Computed values

Within r2SCAN, Cs4KTlTi2O7 (P21) is found to have a bulk modulus K of 24 GPa. Within r2SCAN+rVV10, Ba2CaBi2 (Cmc21) is found to have a modulus of rigidity (G) of 13 GPa and a Young's modulus (Y) of 34 GPa. Experimentally, PbS (Fm-3m) has a refractive index of 3.91 (average index, visible light). galena (PbS) was studied in HSE06, of the electrons alone, at long wavelengths, where its refractive index anisotropy (Δn) equals 0.000 and its index of refraction (n) equals 3.614. BaCaMgWN4 (P-1) (temperature: 300) was studied in Boltzmann equation in PET-OMat, on a structure that the potential relaxed and DFT didn't, where its wave-like tunneling fraction of κL at 300 K from the Boltzmann transport equation with a machine learning potential equals 23.93 %, its fractional four-phonon scattering rate Γ4/Γ_tot of heat-carrying phonons at 300 K from the Boltzmann transport equation (BTE) using an ML interatomic potential equals 7.9 %, its phonon mean free path at which the normalized cumulative κL reaches 0.5 (BTE with an MLFF, T = 300 K) equals 11.2 nm, its MLIP lattice thermal conductivity in the a direction at 300 K from the phonon BTE equals 1.42 W/m·K, its MLIP-BTE κl ∥ b at 300 K equals 1.72 W/m·K and its lattice thermal conductivity κL in the c direction at 300 K from the phonon BTE with a machine learning interatomic potential equals 1.68 W/m·K. Within r2SCAN+rVV10, BeGa2GeN4 (I-42m) is found to have a crystal density of 5.63 g/cc, an energy above the lowest-energy combination of other phases of 32 meV atom⁻¹ and a cohesive energy Ec of 4.89 eV per atom. Within r2SCAN, Tb2O(SeO3)2 (P42/ncm) (remark: 4f moments left out) is found to have a net spin moment of 0.0 Bohr magnetons per atom. Mg2PbN (P63/mmc) was studied in r2SCAN, where its energy above the lowest-energy combination of other phases equals 52 meV atom⁻¹ and its Fermi-level density of states equals 0.31 per eV per atom. CuZnO2 (P42/mmc) (temperature: 300) was studied in HSE06 (remark: without scattering by spins), where its maximum directional lattice thermal conductivity κ_lat at T = 300 K (BTE with HSE06 force constants) equals 40.47 W/m·K, its average isotopically pure lattice thermal conductivity at 300 K (BTE, HSE06) equals 33.99 W/m·K, its lattice thermal conductivity along the a axis at 300 K from the Boltzmann transport equation with HSE06 equals 40.47 W/m·K, its lattice thermal conductivity along the b axis at 300 K from the Boltzmann transport equation with HSE06 equals 40.47 W/m·K and its κL along c at 300 K (HSE06, phonon BTE) equals 15.51 W/m·K. Within r2SCAN, K6MgBr6Cl2 (Fm-3m) is found to have a net spin moment of 0.0 Bohr magnetons per atom. Within PBEsol, the (001) surface of ordered OsGe0.25Si0.75 (P4/mmm) is found to have a surface energy σ of 1.5 J m-2. Fe3PdAs8 (P2/m) was studied in r2SCAN, where its crystal density equals 7.50 g/cc, its energy above the lowest-energy combination of other phases equals 8 meV atom⁻¹, its cohesive energy Ec equals 3.60 eV per atom and its Fermi-level density of states equals 0.22 per eV per atom. Within r2SCAN, Y2ThRu6 (C2/m) (remark: the magnetic order is undecided) is found to have a highest magnetic moment on any atom of 0.35 μ_B, a magnetisation μ0M of 0.01 T, an absolute value of the spin polarization at EF of 14 % and an energy by which FM order is favored over the best competing order of -0.4 meV per magnetic atom. Sr3SnI2 (Fddd) was studied in HSE06, where its theoretical minimum vertical gap between the valence and conduction bands equals 0.83 eV. LiLaGaNbN4 (P31) was studied in r2SCAN, where its modulus of rigidity (G) equals 60 GPa and its Young's modulus (Y) equals 150 GPa. Within HSE06, PbReO3F3 (R3) is found to have a theoretical bandgap of 5.0 eV. Within HSE06, CsCl2F (R3m) is found to have a theoretical bandgap of 4.4 eV. Measurements on NiTiO3 (R-3) find a density of 5.08 g/cm³. Within r2SCAN, ilmenite NiTiO3 is found to have a crystal density of 5.13 g/cc, an energy above the lowest-energy combination of other phases of -7 meV atom⁻¹ and a cohesive energy Ec of 6.05 eV per atom. Within r2SCAN, the (11-21) surface of La2Mn3Cu9P7 (P-6) is found to have a surface energy σ of 1.1 J m-2. Experimentally, GaSeCl (phase not stated) has a density of 3.54 g/cm³. Within HSE06+D3, GaSeCl (Pmn21) is found to have a theoretical minimum vertical gap between the valence and conduction bands of 3.91 eV, a crystal density of 4.05 g/cc and an energy above the lowest-energy combination of other phases of -30 meV atom⁻¹. (VO)2P2O7 (Pbcn) was studied in Boltzmann equation in r2SCAN+U (remark: without scattering by spins), where its r2SCAN+U direction-averaged lattice thermal conductivity κL for 20 nm grains at 300 K equals 2.7 W/m·K. TiMnPt2Si2 (Pmn21) was studied in r2SCAN, where its modulus of rigidity (G) equals 72 GPa and its Young's modulus (Y) equals 190 GPa. The (110) surface of orthorhombic CaVO3 (Pnma) was studied in r2SCAN (remark: perhaps lowered by a distortion), where its surface energy σ equals 1.1 J m-2. K2Mg2Zn15 (R-3m) was studied in r2SCAN, where its theoretical bandgap equals 0.0 eV. Sr3SnSe2S2 (Cm) was studied in HSE06, where its theoretical bandgap equals 1.1 eV. Within the Boltzmann equation for a metal (r2SCAN, scaled by Ziman's formula, with PBEsol's spin-orbit correction), LuScPd4Ag4 (Amm2) (spin-orbit: if heavy) is found to have a phonon-limited resistivity at 77 K from the Ziman formula (r2SCAN, including any spin-orbit correction) of 1.31 micro-ohm cm. The (120) surface of Nb3C (Pmmn) was studied in r2SCAN, where its surface energy σ equals 2.7 J m-2. Within r2SCAN, the (100) surface of Hf8O15 (P1) is found to have a surface energy σ of 1.3 J m-2. Within r2SCAN, the (041) surface of B3O2F5 (Cc) is found to have a surface energy σ of 0.1 J m-2. Cu3O2 (Cmmm) was studied in HSE06, where its theoretical minimum vertical gap between the valence and conduction bands equals 2.04 eV, its crystal density equals 4.62 g/cc and its energy above the lowest-energy combination of other phases equals 12 meV atom⁻¹. Within r2SCAN, Zn3Si2O7 (C2221) (temperature: 300) is found to have a phonon thermal conductivity along the c axis at 300 K from r2SCAN Boltzmann transport calculations of 11.74 W/m·K. Zr3Si4Se (Pmmn) was studied in r2SCAN, where its formation energy per atom equals -0.9 eV per atom. Within r2SCAN, ZrBeB (P-6m2) is found to have a formation energy per atom of -0.6 eV per atom.